Simulation summary

## bare Cu(111) versus amorphous SiO2 with 4.1 OH per nm², initial uptake of isopropoxodimethylaluminium after the inhibitor bis(dimethylamino)dimethylsilane (100 Pa; a full layer wherever it stays), precursor at 10 Pa
transition-state theory on rev-vdW-DF2//r2SCAN+rVV10 (no better than guessing on published processes) results
remark: this method missed its lab check on sticking probabilities; first steps on ideal surfaces, not a film's selectivity; one patch of a glass that a learned potential made; the reference surface relaxed to a lower form; the slab has a lower form; this approach missed its lab check on selectivity; uptake on Cu(111) may be too high; uptake on SiO2 is rough
log10 of the uptake rate on Cu(111) over that on SiO2 (150 °C): 2.0